oxygen vacancy (V_O) close to the interface between amorphous HfO₂ and amorphous InGa₃Zn₂O₈ (within non-crystalline InGa₃Zn₂O₈, 1.4 Å from interface no. 1) was studied in HISS (remark: one site in one model; a metastable level in HSE06; includes a wider rearrangement of the stack; the same calculation in HSE06 missed its lab check), where its Fermi level above the amorphous InGa₃Zn₂O₈ VBM at which charge states +1 and 0 have equal formation energy equals 2.44 eV.
oxygen vacancy (V_O) close to the interface between amorphous Al₂O₃ and amorphous InGa₃Zn₂O₈ (within non-crystalline Al₂O₃, 0.7 Å from interface no. 1) was studied in HSE06 hybrid DFT (remark: one site in one model; one charge is only metastable; this method missed its lab check), where its Fermi level above the amorphous InGa₃Zn₂O₈ VBM at which charge states +1 and 0 have equal formation energy equals 3.34 eV.